We ran r²SCAN+rVV10 on Na4Tm3ScTe8 (space group No. 166) and found that its electron mass (in the ab plane) is 0.51 m_e and its electron mass (along c) is 0.91 m_e.
When Na9Co2O7 (space group Pca21) is calculated with r²SCAN+U, the electron mass (along c) is 13 m_e.
When CuFeRhO4 (space group No. 20) is calculated with r²SCAN+U, the electron mass (along a) is 2.1 m_e, the electron mass (along c) is 4.6 m_e and the electron mass (along b) is 17 m_e.
We ran r2SCAN meta-GGA on Li2BaAsH (space group Cmcm) and found that its electron mass (along a) is 0.30 m_e, its electron mass (along b) is 0.61 m_e and its electron mass (along c) is 0.74 m_e.